crystal  case  functional  remark  ⁷¹Ga quadrupolar coupling constant C_Q [MHz]
amorphous InGaZnO4 (cooled at 3 K/ps)  Ga atom (bonded to 5 O; 3.14 Å from the defect) at an O vacancy holding two H (charge +2; as one H on metal and a hydroxyl; the missing O was bonded to 3 In and 1 Zn; nearest metals In at 2.1 Å, In at 2.1 Å, In at 2.6 Å, Zn at 2.7 Å and Ga at 3.2 Å)  LAK on r²SCAN geometries  such values missed their lab check; a learned potential made the glass; the sign means little, as η is near 1  -16.6